DFT results

ωB97M-V/C-PCM//B3LYP-D4 gives the oxidation of the Si–Si bond in the silicon cluster model Si(OH)$_3$-SiH$_2$OH by HO$_2$⁻ in aqueous solution (3 extra explicit H2O, [etchant] = 1 M, multistep oxidation pathway) (remark: this method missed its lab check; the change with temperature is unreliable; rough, as its top isn't a saddle) a log10 of the Eyring rate constant per bond (s⁻¹) at 80 °C and 1 M etchant of 8.4.